Calculated properties

borophosphosilicate glass with three B and two P to 14 Si (modelled as Si28B6P4O75), one triplet O2 molecule, at one cell's bottleneck, in a ring of 5 Si, 1 B, 1 P and 7 O atoms, centred 2.21 Å from the nearest atom of the undisturbed glass, closest contact O to B 2.46 Å
functional: PBE0-D3(BJ) on r2SCAN+rVV10 geometries
remark: not checked against measurements; the glass is a bond-switching model; the search can miss sites where the gas takes an electron or reacts
Ea for permeation (highest transition state on the easiest route through the glass vs. the free gas): 0.59 eV
percolation barrier for diffusion through the glass, measured from the deepest site: 0.77 eV

near-interface oxygen vacancy in a-HfO2/a-InGaZnO4, distance to interface 1 = 0.0 Å, in a-HfO2, nearest neighbors 2 × Hf, 1 × In, 1 × Zn
functional: HISS
remark: one site in one model; shallow levels aren't counted; includes a wider rearrangement of the stack; a lower structure may be missing
thermodynamically stable charge state for all Fermi levels in the gap of amorphous InGaZnO4: 2 e

amorphous Ta2O5 with 4.7 OH per nm², reaction O-[C3H9Si]* + Ru(EtCp)2 → O-Ru(EtCp)* + [C3H9Si]EtCp (Ru(EtCp)2 = bis(ethylcyclopentadienyl)ruthenium) at a full inhibitor layer of (dimethylamino)trimethylsilane (bound by SiMe3(NMe2) + H* → SiC3H9* + C2H7N; 3.9 per nm²), less one molecule per cell,, 1.27 nm² cell
functional: HSE06-D3(BJ)//r2SCAN+rVV10
remark: not checked against measurements; one patch of a glass that a learned potential made; the slab has a lower form
adsorbed-product state energy with respect to the isolated reactants: 2.15 eV
reaction energy to the fully separated products, referenced to the separated reactants: 3.07 eV

(2×1) phase of Cl-covered Si(001), reaction SiH4(g) + Cl* → H* + SiH3Cl(g) (exchange with a surface group; the two bonds swap partners) at a surface Ge atom next to Si, 2.36 nm² simulation cell
functional: transition-state theory on ωB97M-V//r2SCAN+rVV10 with a CCSD(T) cluster correction
remark: not checked against measurements; other bonds change too
lg(r/s⁻¹) per free surface site, gas → TS, 1 Torr, 400 °C: -7.4
lg(r/s⁻¹) per free surface site, gas → TS, 1 Torr, 600 °C: -5.0
lg(r/s⁻¹) per free surface site, gas → TS, 1 Torr, 800 °C: -3.5
lg(r/s⁻¹) per free surface site, gas → TS, 1 Torr, 1000 °C: -2.4

glassy InGaZnO4, In atom (bonded to 6 O; 3.96 Å from the defect) at interstitial H (charge -1; as a hydroxyl; nearest metals Ga at 2.3 Å, In at 2.8 Å, In at 2.9 Å, In at 3.2 Å and In at 3.3 Å)
functional: LAK on r2SCAN geometries
remark: such values missed their lab check, which had only other elements; a learned potential made the glass; it may ionize in a larger cell; metals trap two of the electrons, and in HSE06 such forms are almost never as stable as charge +1
QCC C_Q for In-115: 130 MHz

amorphous CaMgSi2O6, reaction Si-O + H2O → Si-OH + H-O of one molecule with one Si-O bond, at one 1.61 Å bond picked for a low transition state, with the attacked Si bonded to 4 O, and the leaving O to 1 Si and 3 Ca at angles of 94°, 105° and 136° to the bond
functional: r2SCAN+rVV10
remark: barely checked against measurements; a learned potential made the glass; other bonds change too; probably about 0.2 eV too low, to judge by coupled cluster on molecules; the search is unsure in glasses with a metal; the highest of 2 saddles; the attacked bond doesn't fully break
energy of the transition state with respect to the separated reactants (free molecule and glass): 0.16 eV

H-transfer step from adsorbed CH3CH2CH2CH2 to the Ru(0001) surface, CH3CH2CH2CH2* → CH3CH2CH2CH* + H*
functional: optB88-vdW//rev-vdW-DF2
remark: not checked against measurements
ΔrE for separately adsorbed species: -0.35 eV

gaseous AsH2(NCO), name: (isocyanato)arsine
functional: ωB97M-V without VV10//ωB97X-D3(BJ)
magnitude of the dipole moment: 2.84 D

reaction Ta(N(CH3)2)2(NH)* → Ta(N(CH3)2)(NH)* + N(CH3)2* on N-terminated ε-TaN(10-11)
functional: r2SCAN+rVV10//rev-vdW-DF2
remark: the same calculation in rev-vdW-DF2 missed its lab check
activation energy from the adsorbed reactant: 1.27 eV

third transition state in the aqueous cleavage of the Si-O bond of Si(OH)2-O in the ring Si(OH)2O(SiH2O)4 (a cluster model of SiO2) by H3PO4, 3 further explicit waters, etchant at 1 mol/L, associative path; at this point: Si-O breaks
functional: ωB97M-V/SMD//B3LYP-D4
WBI(Si–O_leaving): 0.21
intrinsic atomic orbital partial charge on the central silicon atom: 1.90 e
IAO charge on the leaving O: -0.86 e

encounter complex in the gas-phase protolytic reaction of MoO2Cl2 with HCOOH yielding MoO2(HCOO)Cl and HCl, S = 0
functional: PW6B95-D3(BJ)//ωB97X-D3(BJ)
remark: not checked against measurements
ΔH(298 K) relative to separated reactants: -35.6 kJ/mol

reaction CClBr2(g) + e⁻ → CBr2⁻(g) + Cl(g)
functional: r2SCAN-D4//ωB97X-D3(BJ)
remark: not checked against measurements
0 K thermochemical limit for the reaction: 1.02 eV

hydroxylated (0001) slab of wurtzite ZnO (bridging OH: 5.6 nm⁻²), surface O atom (bonded to Zn, and to Si of the adsorbate; accepting an H bond from O; 0.7 Å above the adsorbate-free surface's top heavy atom) beside reacted SiMe3Cl (split into C3H9Si (on O) and Cl (on Zn)), coverage 0.92 × 10¹⁴ cm⁻²
functional: r2SCAN ΔSCF on r2SCAN+rVV10 geometries
remark: its lab check passed, but had no case like this; the slab has an unscreened polarization field; other products may be lower
final-state contribution to the O 1s core-level shift relative to the substrate peak: 0.89 eV

gaseous C4H2, name: butadiyne
functional: binary-encounter-Bethe (BEB) theory on Hartree-Fock orbitals with an ωB97M-V threshold
remark: not checked against measurements
electron-impact ionisation rate coefficient for Maxwellian electrons at kT = 2 eV: 2.5e-16 m³/s
electron-impact ionisation rate coefficient for Maxwellian electrons at kT = 3 eV: 2e-15 m³/s
electron-impact ionisation rate coefficient for Maxwellian electrons at kT = 5 eV: 1.2e-14 m³/s
electron-impact ionisation rate coefficient for Maxwellian electrons at kT = 10 eV: 5.8e-14 m³/s

near-interface oxygen vacancy in a-HfO2/a-In2O3, 6.5 Å from interface 1 in a-In2O3, coordinated by 4 In
functional: HSE06 hybrid DFT
remark: one site in one model; one charge is only metastable; the glass itself may hold the carrier; a charge may be bound only by the small cell; a lower structure may be missing; this method missed its lab check
Franck–Condon (vertical) transition level from charge +1 to +2, above Ev of a-In2O3: 2.06 eV
relaxation energy after the vertical transition from charge +1 to +2: 0.46 eV
ΔQ between the relaxed geometries of charge states +2 and +1: 4.3 amu^½ Å

the aqueous equilibrium [TaO(OH)3(H2O)2] + C7H6O2 ⇌ [Ta(C7H5O2)(OH)4(H2O)] + H2O, ligand, in any protonation state: benzoate
functional: r2SCAN-D4/SMD//B3LYP-D4 with 12 explicit outer waters
remark: not checked against measurements, and ωB97M-V/SMD's mean absolute error on binding constants is 1.8 log units
common logarithm of the reaction equilibrium constant at 25 °C: 2.7

(0001) face of beta-Si3N4 carrying 6.0 NH2 and 6.0 NH groups per square nanometer, etch step (*N)2(*NH)Si(OH) + HCl(g) → (*N)2(*NH)SiCl + H2O(g) (HCl replacing OH), lateral cell size: 1.50 nm²
functional: r2SCAN+rVV10
remark: so low a frequency is only rough
lower bound on the imaginary frequency of the transition state: 191 cm⁻¹

bare Mo(110), reaction Ru(tmm)(CO)3 → C7H5O3Ru* + H* (by C-H scission; Ru(tmm)(CO)3 = tricarbonyl(trimethylenemethane)ruthenium) at a full inhibitor layer of aniline (bound by aniline → C6H6N* + ½ H2; 2.6 per nm²), 1.54 nm² cell
functional: r2SCAN+rVV10
remark: the inhibitors move aside, over an unknown barrier
Bader charge of the reacting C atom at the transition state: -0.35 e
Bader charge of the reacting H atom at the transition state: -0.21 e

Si2Cl6 adsorbed on Co/Si-terminated CoSi2(110)
functional: detailed balance with unit sticking on r2SCAN+rVV10//rev-vdW-DF2
remark: the same calculation in rev-vdW-DF2 missed its lab check on binding energies
log10 of the rate constant for desorption in s⁻¹ at 200 °C: 10.5
log10 of the rate constant for desorption in s⁻¹ at 300 °C: 11.5
log10 of the rate constant for desorption in s⁻¹ at 400 °C: 12.2

diamond cubic Si in Fd-3m, Zn on Si's site next to interstitial Fe, charge 0, spin 2, about Cs symmetry, nucleus: Si with 4 Si at 2.34 to 2.41 Å and 1 Fe at 2.48 Å, 2.48 Å from the atom with the most spin, mean of 2 alike
functional: r2SCAN on HSE06 geometries
Voronoi atomic spin population ρ: 0.051 electrons

pristine (10-10) face of GaN, ordered monolayer of the thiol C18H38S (R-SH → RS* + H*, R = octadecyl, H* on a surface anion)
functional: BEEF-vdW on rev-vdW-DF2 geometries
remark: not checked against measurements; a small difference, which magnifies errors
incremental reaction energy per added molecule (2.43 → 3.04 nm⁻², negative if exothermic): -3.7 eV
incremental reaction energy per added molecule (3.04 → 4.06 nm⁻², negative if exothermic): -3.4 eV

SiHF* dissociation into SiH* and F* on the Si-terminated C49-TiSi2(021) surface (a < c < b)
functional: harmonic transition-state theory on RPBE//rev-vdW-DF2
decadic logarithm of the forward rate coefficient in s⁻¹ at 200 °C: 5.9
decadic logarithm of the forward rate coefficient in s⁻¹ at 300 °C: 7.1
decadic logarithm of the forward rate coefficient in s⁻¹ at 400 °C: 7.9
base-10 logarithm of the per-site reverse rate constant in s⁻¹ at 300 °C and unit coverages: 6.0

OH⁻ attack on Zn(OH)(H2O)2–OSn(OH)3 with Zn–O bond rupture in water (molecular model of indium, gallium, zinc or tin oxides such as IGZO or ITO), explicit solvation by 3 extra waters, 1 molar etchant, hydrolytic mechanism
functional: ωB97M-V/C-PCM//B3LYP-D4
remark: this method missed its lab check; includes the metal's uptake of water; the metal may hold too few waters; forms with a further bridge, which can be much lower, were left out
relative Gibbs energy of the pre-reactive complex (25 °C, separated reactants as zero): -145.6 kJ/mol
G(TS) − ΣG(isolated reactants) for Zn–O bond cleavage at 25 °C: -88.8 kJ/mol
product-complex free energy at 25 °C, referenced to the free reactants: -98.3 kJ/mol

model SiOCH: methylated a-SiO2, 2.8 Si-CH3 nm⁻², 1.4 OH nm⁻², reaction C2H3O2* + H2O → AcOH + OH* at a full inhibitor layer of acetic acid (bound by AcOH + OH* → C2H3O2* + H2O; 0.7 per nm²), in-plane cell area 1.45 nm², pressure of the gas 10 Pa
functional: transition-state theory on optB88-vdW//r2SCAN+rVV10
remark: r2SCAN+rVV10 missed its lab check on layers' densities and losses; one patch of a glass that a learned potential made; the slab may have a lower form
base-10 logarithm of the per-site net rate in s⁻¹ at 150 °C, assuming no competing reactions: -0.4
base-10 logarithm of the per-site net rate in s⁻¹ at 250 °C, assuming no competing reactions: -0.4
base-10 logarithm of the per-site net rate in s⁻¹ at 350 °C, assuming no competing reactions: -0.4
base-10 logarithm of the per-site net rate in s⁻¹ at 450 °C, assuming no competing reactions: -0.4